First-principles data

Calculations on ZrPtGa in P-62m with RPBE (remark: not checked against measurements; the lattice has imaginary phonons at 295 K in one or more functionals) yield a total Fermi surface area, summed over both spins of 10.7 Å⁻², a Fermi velocity averaged over the Fermi surface of 5.20 ×10⁵ m/s and an electronic density of states at the Fermi energy, N(EF) of 0.239 states/(eV atom).